DFT results

Calculations on ScHfGa₂ (P4/mmm) with r2SCAN yield a reflectance at a wavelength of 450 nm of 47 %, a reflectance at a wavelength of 550 nm of 50 %, a reflectance at a wavelength of 633 nm of 48 % and a reflectance at a wavelength of 650 nm of 48 %.
With r2SCAN+U shifted to the HSE06 gap, we obtain for Ca3Cr2O8 (C2) a theoretical absorption onset relative to the band gap of 0.02 eV, a threshold energy for direct absorption of 10 per micrometer of 2.36 eV, an absorption coefficient at 589 nm from direct transitions of 0.00 per μm and a photovoltaic efficiency limit of a 0.5 μm film from direct optical transitions of 11.2 %.